According to GAM, YZr2N3 (I4/mmm, No. 139) has a density of states within about 0.4 eV of the Fermi level of 0.279 states/eV per atom.